DFT results

Hf2CoNi3Si4 [C222], -2% [100] uniaxial strain by MACE-MPA-0 (machine-learned potential) => strain energy per atom 3.754 meV/atom, uniaxial stress σ (positive in tension) -4.544 GPa
Mo2SeTe3, 2D slab, uniaxial strain ε_yy = +1%, y in-plane and ⊥ shortest lattice vector by PBEsol => strain energy per atom 0.844 meV/atom, σ_2D (uniaxial, tensile positive) 0.900 N/m
Nb2W2Se7Te [Cm], (100) in-plane biaxial strain of -1.5% by LDA => strain energy per atom 6.559 meV/atom, average in-plane stress (tensile positive) -3.240 GPa
Sc2O3 [R3m], uniaxial [11-20] strain of +2.4%, laterally clamped by CHGNet 0.3.0 (machine-learned potential) => strain energy per atom 5.494 meV/atom, uniaxial stress σ (positive in tension) 5.679 GPa
KLaSn2O6 [Amm2], (010) in-plane biaxial strain of -2% by PET-OMat-S (machine-learned potential) => strain energy per atom 10.26 meV/atom, average in-plane stress (tensile positive) -6.119 GPa
galena (PbS) [Fm-3m], +1.5% [110] uniaxial strain by PBE => strain energy per atom 1.134 meV/atom, uniaxial stress σ (positive in tension) 0.923 GPa
CdZnS2 [P3m1], +2.4% biaxial strain in the (0001) plane, other dimensions held by PET-OMat-S+D3(BJ) (machine-learned potential) => strain energy per atom 10.70 meV/atom, average in-plane stress (tensile positive) 3.059 GPa
Al2O3 [R3m], -2.4% [0001] uniaxial strain by PET-MAD-S 1.6+D3(BJ) (machine-learned potential) => strain energy per atom 6.553 meV/atom, uniaxial stress σ (positive in tension) -9.889 GPa